Simulation summary

Q: What does RPBE on r²SCAN geometries give for the recoil ejection of HfF from the surface of initially bare amorphous HfO₂, with O replaced by 2 F at 7.5 per nm² (HfF recoiling as a unit along the outward normal, bound to the surface by 6 Hf–F bonds, its Hf initially 1.82 Å below the uppermost atom, 1.19 nm² supercell at 0 K) (remark: not checked against measurements; a learned potential made the glass)?
A: The frozen-atom removal energy (to take neutral HfF far away with every atom frozen) is 19.75 eV.

Task: estimate the DFT-r2SCAN result for the recoil ejection of GaF from the surface of initially bare amorphous InGaZnO₄, with O replaced by 2 F at 3.4 per nm² (kick along the outward normal to the group GaF as a whole with ligands that it shared with its neighbours, which has 2 Ga-O, 2 Ga-F and 1 F-Zn bonds to the surface and whose Ga lies 1.52 Å below the highest atom, 1.16 nm² cell at 0 K) (remark: not checked against measurements; a learned potential made the glass).
Answer: frozen-atom removal energy (to take neutral GaF far away with every atom frozen) 9.86 eV

Task: estimate the PBEsol on r²SCAN geometries result for the recoil ejection of S2MoF3 from the surface of fluorine-modified monolayer MoS₂ with 2.9 F per nm² (S₂MoF₃ recoiling as a unit along the outward normal, bound to the surface by 2 S–Mo bonds, its S initially 3.93 Å below the uppermost atom, 1.40 nm² supercell at 0 K) (remark: not checked against measurements).
Answer: frozen-atom removal energy (to take neutral S2MoF3 far away with every atom frozen) 3.48 eV

Task: estimate the HSE06 on r²SCAN geometries result for the recoil ejection of H from the surface of clean Si(100)-p(2×2) buckled-dimer surface after addition of 3.4 HBr per nm² (momentum imparted along the outward normal to H lying 0.62 Å below the uppermost atom and held to the surface by 1 H-Si bond, 1.18 nm² surface cell at 0 K) (remark: the same calculation in r2SCAN missed its lab check on differences between elements' cohesive energies).
Answer: frozen-atom removal energy (to take neutral H far away with every atom frozen) 3.50 eV

Task: estimate the r²SCAN+rVV10 on r²SCAN geometries result for the recoil ejection of O from the surface of fluorinated α-Al₂O₃(1-102) (8.2 terminal + 8.2 bridging F nm⁻²) (PKA: O with 4 O–Al bonds to the surface, depth from topmost atom: 2.41 Å, direction: outward normal, cell: 1.22 nm², temperature: 0 K) (remark: not checked against measurements).
Answer: frozen-atom removal energy (to take neutral O far away with every atom frozen) 10.58 eV

Task: estimate the DFT-r2SCAN result for the recoil ejection of AlBr2 from the surface of initially adsorbate-free Al(111) slab with Br added at an areal density of 10.9 nm⁻² (AlBr₂ recoiling as a unit along the outward normal, bound to the surface by 2 Al–Br bonds, its Al initially 2.06 Å below the uppermost atom, 0.83 nm² supercell at 0 K) (remark: this method missed its lab check on differences between elements' cohesive energies).
Answer: frozen-atom removal energy (to take neutral AlBr2 far away with every atom frozen) 3.19 eV

Task: estimate the DFT-r2SCAN result for the recoil ejection of ZnF from the surface of fluorinated wurtzite ZnO(0001), with 5.6 bridging F per nm² (kick away from the surface along its normal, on ZnF as a whole incl. bridging ligands, 3 Zn-O, 1 Zn-F and 2 F-Zn anchoring bonds, Zn 1.10 Å below the topmost atom, 1.08 nm² cell, 0 K) (remark: not checked against measurements).
Answer: frozen-atom removal energy (to take neutral ZnF far away with every atom frozen) 8.50 eV